Calculated properties

Ni2Fe (No. 139) | GGA-PBEsol (remark: doubtful: it includes the strain energy of another functional's geometry) | energy difference ΔE with respect to the Cmmm phase: 16.55 meV atom⁻¹
ordered Cd0.75Zn0.25Te (No. 156) | PET-OMAD-S (machine-learned potential) | elastic stiffness coefficient c44: 13.49 GPa